Computed values

interstitial Na in a bond-switching model of normal-density amorphous SiO2, mean over cells' lowest sites by r²SCAN+rVV10 on r²SCAN geometries (remark: not checked against measurements; the glass is a bond-switching model; charge or spin leaves the guest in some cells) -> transition level above valence band (+1/0) 5.68 eV